amorphous-phase In$_{2}$O$_{3}$, O atom (bonded to 4 In at 2.09 to 2.35 Å), defect-free, melt-quenched sample 3 by HSE06 on r²SCAN geometries (remark: such values missed their lab check; a learned potential made the glass) -> ¹⁷O QCC (C_Q) -3.89 MHz
wurtzite ZnO in P63mc, interstitial Mg by r²SCAN with HSE06 band edges + a hydrogenic model with r²SCAN's band mass (remark: a lower state may be missing; the host's gap may be too narrow) -> (+2/+1) defect level above the top of the valence band 2.41 eV, (+2/+1) defect level below the bottom of the conduction band 0.13 eV, (+1/0) defect level above the top of the valence band 2.51 eV, (+1/0) defect level below the bottom of the conduction band 0.03 eV
polar orthorhombic (Pca21) Hf$_{0.5}$Zr$_{0.5}$O$_{2}$ with Sc on 6.25% of the cation sites and compensating vacancies on 1.56% of the O sites, in-plane lattice fixed to the polar phase's (111) plane at -1% biaxial strain, most stable orientation of this phase, one Hf$_{15}$Zr$_{15}$Sc$_{2}$O$_{63}$ special quasirandom structure by PBEsol (remark: not checked against measurements) -> energy above the polar Pca2_1 film -0.6 meV per formula unit
gaseous Ru(O2CH)2, name: bis(formato)ruthenium by PBE0-D3(BJ)//ωB97X-D3(BJ) (remark: not checked against measurements) -> vertical IP 8.71 eV, adiabatic ionization energy (AIE) 8.52 eV, EA_vert 1.16 eV
α-cristobalite SiO$_{2}$(101) slab bearing 4.9 single silanols (≡Si-OH) per square nanometer of surface, band of the skeletal bend at CH bonded to two C and Hf (the lower in wavenumber of 2 such; 2 modes per cell) at the reacting site after the step O-Hf(C5H5)(NMe2)2* → O-HfH(C5H5)(NMe2)* + MeN=CH2 (earlier: HfCp(NMe2)3 binds at O-H and loses NMe2 as HNMe2), computational cell 1.6 nm² in area by PBEsol (remark: not checked against measurements; the product may have lower forms) -> IR intensity per cell from the dynamic dipole normal to the surface 0.3 km/mol
oxidation of the Si-Si linkage in SiH$_{2}$(SiH$_{3}$)-SiH$_{3}$ (a molecular model of silicon) in aqueous media with H$_{2}$O$_{2}$ as the oxidant, stepwise oxidative pathway, 1 M etchant, 3 added explicit waters by PBE0-D3(BJ)/SMD//B3LYP-D4 (remark: this method missed its lab check; the change with temperature is unreliable) -> log10 of the reaction rate per bond in 1/s from the Eyring equation at 80 °C with 1 M etchant -6.4
SF$_{4}$ adsorbed on the clean anatase TiO$_{2}$(101) surface, coverage 0.86 per nm², reacted: split into SF3 (on O) and F (on Ti), 1 S-F bond opened by rev-vdW-DF2//r²SCAN+rVV10 (remark: not checked against measurements) -> reactive adsorption energy from the gas (negative if exothermic) -0.92 eV
the reaction Ti(N(CH3)2)3Cp(g) + Si2H6(g) → TiSi2(s) + 3 CH3NCH2(g) + 5/2 C2H4(g) + 2 H2(g) by RPBE//rev-vdW-DF2 (remark: this method missed its lab check, putting depositions too far uphill) -> ΔE$_{rxn}$ (electronic) 2.51 eV, reaction Gibbs energy at 200 °C with all gaseous species at partial pressures of 1 bar -1.60 eV, reaction Gibbs energy at 300 °C with all gaseous species at partial pressures of 1 bar -2.39 eV, reaction Gibbs energy at 400 °C with all gaseous species at partial pressures of 1 bar -3.17 eV
amorphous In-Zn-O with In:Zn = 1:5, O atom (neighbours In at 2.11 Å (which has 4 O), Zn at 2.12 Å (5 O), In at 2.16 Å (6 O), Zn at 2.19 Å (4 O); 2.54 Å from the defect) at an O vacancy (charge +1; the missing O was bonded to 3 In; nearest metals In at 1.9 Å, In at 2.2 Å, In at 2.9 Å, Zn at 3.1 Å and Zn at 3.2 Å) by r2SCAN (remark: a learned potential made the glass; it may ionize in a larger cell; this form is never the stable one in HSE06) -> atomic s spin population ρ$_{s}$ in the PAW sphere 0.006 electrons, spin-up minus spin-down p occupancy of the atom's PAW sphere 0.058 electrons
zinc-blende gallium arsenide, W interstitial ($\mathrm{W_{i}}$), most favourable atomic arrangement for each defect charge by r2SCAN -> (+1/0) defect level above the top of the valence band 0.69 eV, pressure coefficient of the (+1/0) transition level relative to the valence band maximum -13 meV/GPa, pressure coefficient of E$_{C}$ − ε(+1/0) 124 meV/GPa
clean (010) face of orthorhombic NiSi (Pnma, shortest axis b), surface Ni atom (bonded to 5 Si, and to Se of the adsorbate; level with the adsorbate-free surface's top heavy atom) beside reacted H2Se (split into Se (on Ni and Si) and 2 × H (on Si)), at a coverage of 0.89/nm² by r²SCAN+rVV10 (remark: the thin slab distorts; the surface is metastable, as it has a lower form; other products may be lower) -> minimum Ni–Si bond length 2.31 angstrom, maximum bond distance r$_{max}$(Ni–Si) 2.56 angstrom, surface–adsorbate Ni–Se bond length 2.37 angstrom
zinc-blende AlAs in F-43m, C on As's site, charge -1, no free-carrier scattering by PBEsol (partly with r²SCAN force constants) + T-matrix and Boltzmann transport (remark: the same calculation in r2SCAN missed its lab check on dopants that give free carriers; the defect's scattering is probably a little low) -> lattice thermal conductivity at 300 K for a defect concentration of 1 × 10¹⁷ cm⁻³ 70.4 W m⁻¹ K⁻¹, phonon thermal conductivity at 300 K and a defect density of 1 × 10¹⁸ cm⁻³ 69.5 W m⁻¹ K⁻¹, lattice thermal conductivity (LTC) with 1 × 10^19 defects/cm^3 at T = 300 K 62.5 W m⁻¹ K⁻¹, κ$_{L}$ at 300 K with 1 × 10²⁰ defects/cm³ 38.6 W m⁻¹ K⁻¹, κ$_{ph}$ (T = 300 K, n$_{def}$ = 1 × 10²¹ cm⁻³) 15.1 W m⁻¹ K⁻¹
N occupying the oxygen site in amorphous 2:1:2 In-Ga-Zn oxide, averaged over sites by HSE06 (remark: a learned potential made the glass; not checked against measurements, and a related check on crystals missed; a single hole may be bound too weakly) -> (+1/0) defect level below the bottom of the conduction band 0.58 eV, (0/−1) defect level below the bottom of the conduction band 0.77 eV, (+1/0) defect level above the top of the valence band 1.73 eV, (0/−1) defect level above the top of the valence band 1.54 eV
slab model of the monoclinic ZrO$_{2}$ (-111) surface (P21/c, free-standing, 6 cation layers), bare, doped with 1 Ge for Zr per 44 Å² cell, dopants in the middle layers by r²SCAN+rVV10 (remark: not checked against measurements) -> solution energy (rutile GeO$_{2}$ consumed, monoclinic ZrO$_{2}$ formed) 1.156 eV per Ge, magnitude of the dopant-induced change in the vacuum potential step across the slab 0.00 eV
intermediate in the aqueous cleavage of the Si-H bond of Si(SiH3)(CH3)(OH)-H (a cluster model of silicon with carbon) by HF2⁻, 3 further explicit waters, etchant at 1 mol/L, associative path; at this point: adduct by ωB97M-V/SMD//B3LYP-D4 -> Si-H WBO (bond to leaving group) 0.89, net atomic charge of the silicon centre from intrinsic atomic orbitals 1.11 e, leaving H atom charge (IAO) -0.20 e, Si–F Wiberg index for the newly created bond 0.42
gaseous TiCl(NMe2)2, name: chlorobis(dimethylamido)titanium by binary-encounter-Bethe (BEB) theory on Hartree-Fock orbitals with an ωB97M-V threshold (remark: not checked against measurements; Hartree-Fock's electronic state may differ from DFT's) -> total electron-impact ionization cross section Q$_{ion}$(8 eV) 0.161 Å², total electron-impact ionization cross section Q$_{ion}$(10 eV) 0.491 Å², total electron-impact ionization cross section Q$_{ion}$(12 eV) 1.15 Å², total electron-impact ionization cross section Q$_{ion}$(15 eV) 3.16 Å², total electron-impact ionization cross section Q$_{ion}$(20 eV) 7.78 Å², total electron-impact ionization cross section Q$_{ion}$(30 eV) 14.6 Å²
an O vacancy near the interface of amorphous SiO2 on amorphous InGaZnO4, 1.3 Å into the amorphous InGaZnO4 from interface 1 by HSE06 (remark: one site in one model; one charge is only metastable; the glass itself may hold the carrier; a lower structure may be missing; this method missed its lab check) -> +2/+1 CTL referenced to the VBM of amorphous InGaZnO$_{4}$ 3.45 eV, +2/0 CTL referenced to the VBM of amorphous InGaZnO$_{4}$ 2.80 eV
gaseous Mo(PF3)2, name: bis(trifluorophosphine)molybdenum by ωB97M-V//ωB97X-D3(BJ) (remark: a ground state's spin is unsure) -> cation relaxation energy (E$_{relaxed}$ − E$_{neutral}$ geometry) -0.89 eV, ΔE$_{relax}$ (anion, neutral geometry → anion geometry) -0.37 eV
bilayer of WSSe (S-W-Se from the bottom) on MoSSe (S-Mo-Se from the bottom) in AbA CbC stacking, bottom-up stacking notation, uppercase anions, strained into a commensurate 1×1 cell by optB86b-vdW (remark: not checked against measurements) -> VB edge position relative to E$_{vac}$ on the upper side -4.680 eV, conduction band edge with respect to the vacuum level above the slab -3.504 eV
beta-silicon nitride, Sb on the N site ($\mathrm{Sb_{N}}$), N site, CN = 3 (Si), d$_{avg}$ = 1.74 Å, M = 1 μB (q = +3), 0 μB (q = +2), metastable at q = +2 by DD-r²SCAN (remark: it has rearranged away from the named sites) -> (+3/+2) defect level above the top of the valence band 1.02 eV, (+3/+2) defect level below the bottom of the conduction band 5.93 eV
c-silicon, substitutional Ge dopant ($\mathrm{Ge_{Si}}$), electrically neutral, 1x10^20 defects/cc by HSE06 (partly with r²SCAN force constants) + T-matrix and Boltzmann transport (remark: the same calculation in r2SCAN missed its lab check) -> 200 K lattice thermal conductivity 165 W m⁻¹ K⁻¹, 400 K lattice thermal conductivity 81.4 W m⁻¹ K⁻¹, 600 K lattice thermal conductivity 54.9 W m⁻¹ K⁻¹
oxygen vacancy in W(110)/a-Al$_{2}$O$_{3}$/W(110) stack, 1.3 Å from the outermost electrode layer at interface 2, site with 1 Al + 3 W nearest neighbours, areal density 8.8×10¹³ cm⁻² by HSE06 (remark: one site in one model; only its sign was checked against measurements) -> change in electron barrier height, ΔΦ$_{B}$,n (positive = higher EWF) -0.06 eV
the reaction Co(EtCp)2(g) + 2/3 Si3H8(g) → CoSi2(s) + 2 cyclo[C(CHCH3)CHCHCHCH](g) + 11/3 H2(g) by RPBE//rev-vdW-DF2 (remark: this method missed its lab check, putting depositions too far uphill) -> ΔE$_{rxn}$ (electronic) 0.12 eV, reaction Gibbs energy at 200 °C with all gaseous species at partial pressures of 1 bar -2.60 eV, reaction Gibbs energy at 300 °C with all gaseous species at partial pressures of 1 bar -3.08 eV, reaction Gibbs energy at 400 °C with all gaseous species at partial pressures of 1 bar -3.57 eV
CdS (cadmium sulfide) in P6$_{3}$mc, hexagonal, IDB* inversion domain boundary on (10-10), periodic images 29 Å apart by r2SCAN (remark: not checked against measurements; a shift away from the gap comes only from the repetition) -> calculated band gap reduction -0.009 eV, valence-band offset relative to the perfect crystal (positive when the edge is higher) 0.008 eV, conduction band offset relative to the perfect crystal (positive upward) 0.017 eV
wurtzite GaN in P63mc, Li on Ga's site next to a vacancy of N, net spin 0 μB at charge +1 and 1 μB at charge 0 by r2SCAN (remark: one charge is never the lowest (negative U); such values missed their lab check) -> reorganisation energy λ for q = +1, starting at the q = 0 equilibrium geometry 0.81 eV, Huang–Rhys factor on the q = +1 potential energy surface, starting from the q = 0 structure 37, effective vibrational quantum ħΩ at charge +1 along the generalized coordinate Q between charge states +1 and 0 19 meV, reorganisation energy λ for q = 0, starting at the q = +1 equilibrium geometry 0.97 eV, Huang–Rhys factor on the q = 0 potential energy surface, starting from the q = +1 structure 41, effective vibrational quantum ħΩ at charge 0 along the generalized coordinate Q between charge states +1 and 0 21 meV
non-crystalline In–Ga–Zn oxide with [In]:[Ga]:[Zn] = 3:2:1, O atom (bonded to 1 In and 2 Ga; 3.28 Å from the defect) at interstitial H (charge +1; as a hydroxyl; nearest metals Zn at 2.4 Å, Ga at 2.5 Å, In at 2.6 Å, In at 2.9 Å and Ga at 3.0 Å) by LAK on r²SCAN geometries (remark: such values missed their lab check; a learned potential made the glass) -> ¹⁷O QCC (C_Q) 5.12 MHz
non-crystalline In–Ga–Zn oxide with [In]:[Ga]:[Zn] = 1:4:1, O atom (bonded to 3 Ga; 2.61 Å from the defect) at interstitial H (charge -1; as H on metal; nearest metals Ga at 1.6 Å, Ga at 1.7 Å, Ga at 2.9 Å, Ga at 3.1 Å and Ga at 3.2 Å) by LAK on r²SCAN geometries (remark: such values missed their lab check; a learned potential made the glass; usually not the lowest form at this charge) -> ¹⁷O QCC (C_Q) 4.70 MHz
the reaction Rh(EtCp)(chd)* → Rh(EtCp)* + chd* on Rh(111), chd: 1,3-cyclohexadiene by optB88-vdW//rev-vdW-DF2 (remark: this method puts whole depositions too far uphill) -> energy of reaction with all species adsorbed separately -2.13 eV
isolated neutral Se–Te diatomic system, ΔE = E$_{pair}$ − ΣE_atom, lowest electronic state identified by scalar-relativistic PBE0 (remark: not checked against measurements) -> interaction energy ΔE$_{int}$ at 2.2 Å -3.085 eV
LaRu4B4 in P42/n, r2SCAN structure by LAK -> areal ballistic conductance for transport normal to the (001) plane 0.478 ×10¹⁵ S/m², areal ballistic conductance for transport normal to the (100) plane 0.368 ×10¹⁵ S/m², areal ballistic conductance for transport normal to the (110) plane 0.374 ×10¹⁵ S/m², areal ballistic conductance for transport normal to the (101) plane 0.461 ×10¹⁵ S/m², areal ballistic conductance for transport normal to the (111) plane 0.445 ×10¹⁵ S/m²
an isolated pair of neutral Hf and Os atoms, lowest electronic state found, the interaction energy over the bare nuclei's repulsion by scalar-relativistic r²SCAN (remark: not checked against measurements) -> screening function at an interatomic distance of 1 Å 0.00334
reaction TiHCl(g) + e⁻ → TiH⁻(g) + Cl(g) by PBE0-D3(BJ)//ωB97X-D3(BJ) (remark: not checked against measurements) -> thermochemical threshold at 0 K 4.23 eV